First-principles data

formula; system; theory; remark; result
the 180° domain wall on (11-20) in wurtzite Al0.167Ga0.833N; the armchair inversion boundary, one random arrangement of 240 sites; r2SCAN on r2SCAN+rVV10 geometries; not checked against measurements; "domain wall energy per unit area 367 mJ/m²; mean areal energy barrier for flat-wall motion over one step 334 mJ/m²"
180° DW on (11-20) in wurtzite-type Zn0.750Cd0.250O; the armchair inversion boundary, one random arrangement of 240 sites; PBEsol on r2SCAN+rVV10 geometries; not checked against measurements; "domain wall energy per unit area 164 mJ/m²; mean areal energy barrier for flat-wall motion over one step 116 mJ/m²"
180° DW on (10-10) in wurtzite-type Al0.667Sc0.167Ga0.167N; the zigzag inversion boundary IDB*, one random arrangement of 216 sites; r2SCAN+rVV10; not checked against measurements; "domain wall energy per unit area 216 mJ/m²; mean areal energy barrier for flat-wall motion over one step 454 mJ/m²"
180° DW on (11-20) in wurtzite-type Al0.792Sc0.208N; the armchair inversion boundary, one random arrangement of 240 sites; PBEsol on r2SCAN+rVV10 geometries; not checked against measurements; "domain wall energy per unit area 241 mJ/m²; mean areal energy barrier for flat-wall motion over one step 200 mJ/m²"
the 180° domain wall on (21-30) in wurtzite Al0.630Sc0.370N; an IDB* with a kink every 2½ cells, whose step moves those kinks, one random arrangement of 216 sites; PBEsol on r2SCAN+rVV10 geometries; not checked against measurements; domain wall energy per unit area 180 mJ/m²
180° DW on (31-40) in wurtzite-type CdSe; an IDB* with a kink every 3½ cells, whose step moves those kinks, at +3% biaxial strain across the polar axis; r2SCAN+rVV10; not checked against measurements; "domain wall energy per unit area 89.1 mJ/m²; domain-wall migration barrier per unit area 33.1 mJ/m²; depinning field for rigid motion of the whole domain wall at 0 K 15 MV/cm; ΔP across the domain wall 88.8 μC cm⁻²"
180° domain wall of (110) orientation in HfO2 in its polar orthorhombic Pca2_1 structure; with the tetragonal pattern reversed and the polar layers in register; r2SCAN+rVV10; not checked against measurements; "domain wall energy per unit area 171.3 mJ/m²; E_m of the whole wall for one step, with O retained in its cation tetrahedron 688.2 mJ/m²; intrinsic coercive field for rigid wall motion at 0 K, with O atoms staying within their cation tetrahedra 44 MV/cm; polarization jump across the domain wall, O kept within its cation tetrahedron 108.0 μC cm⁻²; expansion normal to the domain wall -7 pm"
180° DW on (10-10) in wurtzite-type Ga0.954B0.046N; the zigzag inversion boundary IDB*, one random arrangement of 216 sites; r2SCAN on r2SCAN+rVV10 geometries; not checked against measurements; "domain wall energy per unit area 314 mJ/m²; mean areal energy barrier for flat-wall motion over one step 558 mJ/m²"